NpHBr6 (C2/m) was studied in r²SCAN+rVV10, where its Np-site μ_spin magnitude (incl. SOC) equals 2.17 μ_B.
Sr₄HgTl₃ (I4/mmm) was studied in DFT-r2SCAN, where its small-sphere absorption in water over the 400–700 nm range equals 36 μm²/μm³ and its small-sphere absorption in water over the 700–1350 nm range equals 4.8 μm²/μm³.